First-principles data

With DFT-PBEsol, we obtain for FeBiBr in Pmn21 a density of states within about 0.2 eV of the Fermi level of 0.720 states/eV per atom, a spin polarisation near the Fermi level of -48.49 % and a largest spin moment on one atom of 2.240 μB.
With DFT-PBE, we obtain for tetragonal CrNbCN in P4/mmm (remark: not the ground state) a density of states within about 0.2 eV of the Fermi level of 0.375 states/eV per atom, a mean Fermi velocity of 5.193 10⁵ m/s, a spin polarisation near the Fermi level of 5.63 %, a largest spin moment on one atom of 2.217 μB, a Drude plasma energy (mean over directions) of 5.552 eV and a Drude plasma energy (in the basal plane) of 5.560 eV.